Computed values

Calculations on Ta2V3Pt (P63/mmc, no. 194) with r2SCAN meta-GGA yield a g(EF) of 0.80 per eV per atom.
With r2SCAN meta-GGA, we obtain for Ac2Mg6Si3 (P-62m, no. 189) an imaginary part of the dielectric constant due to interband transitions at 3 eV of 20 and an imaginary part of the dielectric constant due to interband transitions at 5 eV of 4.6.
With r²SCAN+rVV10, we obtain for LiInSe2 (Pna21) an energy spacing of the two uppermost valence bands of 0.01 eV.
With r2SCAN meta-GGA, we obtain for CaHf(AsO4)2 (C2/m) a nearest-neighbour As–O distance of 1.64 Å, a nearest-neighbour Hf–O distance of 2.03 Å and a nearest-neighbour Ca–O distance of 2.32 Å.
Calculations on ZrCo6Ge6 (P6/mmm, no. 191) with r2SCAN meta-GGA yield a single-crystal elastic constant C11 of 319 GPa, a single-crystal elastic constant C12 of 91.7 GPa, a single-crystal elastic constant C13 of 116 GPa, a single-crystal elastic constant C33 of 442 GPa and a single-crystal elastic constant C44 of 95.4 GPa.
Calculations on Ba2RuAuN (P4/mmm, no. 123) with r²SCAN+rVV10 yield a color coordinate L* of 74, an a* value of 0.00, a b* of 12 and a CIELAB chroma of 12.
With r2SCAN meta-GGA, we obtain for Rh4PdIn5 (P4/mmm) (remark: metallic, and in good metals electrons carry most of the heat) a Pugh ratio (K/G) of 3.19, a longitudinal acoustic velocity of 4.61 km s⁻¹, a transverse elastic wave velocity vt of 2.17 km s⁻¹, an average sound speed v_avg of 2.44 km s⁻¹, a TD of 284 K and a κL,min of 0.76 W m⁻¹ K⁻¹.
With r2SCAN meta-GGA, we obtain for LiSnS2 (R-3m, no. 166) a Sn 5s PDOS at EF (states/eV/Sn atom) of 0.49, a Sn 5p PDOS at EF (states/eV/Sn atom) of 0.030 and a S 3p PDOS at EF (states/eV/S atom) of 0.40.
Calculations on BiTh2N2 (I4/mmm) with r2SCAN meta-GGA yield a bulk modulus B of 74 GPa.
Calculations on CH6N2 (P21/c, no. 14) with r²SCAN with spin–orbit coupling yield a valence-band spin-splitting energy of 0.00 meV, a spin-splitting parameter α of the valence band of 0.00 eV Å, a conduction-electron spin splitting of 0.00 meV and a spin-splitting parameter α of the conduction band of 0.00 eV Å.
Calculations on Hf2MnCo6 (Fmmm, no. 69) with r2SCAN meta-GGA yield a Vzz(Hf) of 9.94 ×10²¹ V/m², an asymmetry parameter of the electric field gradient at Hf of 0.34, a magnitude of e²qQ/h at the Hf site of 810 MHz, a highest-frequency Hf NQR line of 171 MHz, a Vzz(Mn) of -5.51 ×10²¹ V/m² and an asymmetry parameter of the electric field gradient at Mn of 0.82.
Calculations on As2O2Cl6 (P21/c, no. 14) with r²SCAN+rVV10 yield an energy above the ground-state hull of 0.0 meV/atom, a cohesive energy (E_coh) of 2.81 eV atom⁻¹ and a crystallographic density Dx of 2.85 g/cc.
With r²SCAN+rVV10, we obtain for Ba6SbTe2I3 (C2/m, no. 12) a Ba 5p orbital occupancy per atom of 6.0, an occupied Ba 5p band center relative to the Fermi level of -15.00 eV, a Sb 5s orbital occupancy per atom of 1.8, an occupied Sb 5s band center relative to the Fermi level of -8.93 eV, a Sb 5p orbital occupancy per atom of 5.0 and an occupied Sb 5p band center relative to the Fermi level of -2.12 eV.
Calculations on HfCo4Zn (F-43m, no. 216) with r2SCAN meta-GGA yield a density of states at the Fermi level with spin-orbit coupling of 1.07 per eV per atom and a cohesive energy with SOC of 4.51 eV atom⁻¹.
Calculations on Pd6GaAs (P4/mmm, no. 123) with r2SCAN meta-GGA yield a bulk modulus B of 174 GPa.
With r2SCAN meta-GGA, we obtain for Sr3HfRuO7 (I4mm, no. 107) a Hf 5d orbital occupancy per atom of 1.8, an occupied Hf 5d band center relative to the Fermi level of -4.85 eV, a Ru 4d orbital occupancy per atom of 5.9, an occupied Ru 4d band center relative to the Fermi level of -4.10 eV, an O 2p orbital occupancy per atom of 5.1 and an occupied O 2p band center relative to the Fermi level of -3.79 eV.